First-principles data

r2SCAN predicts that LiBiCdF$_6$ (#163) has a mean atoms-in-molecules (AIM) charge on Li of 0.92 e, a mean atoms-in-molecules (AIM) charge on Bi of 2.28 e, a mean atoms-in-molecules (AIM) charge on Cd of 1.50 e and a mean atoms-in-molecules (AIM) charge on F of -0.78 e.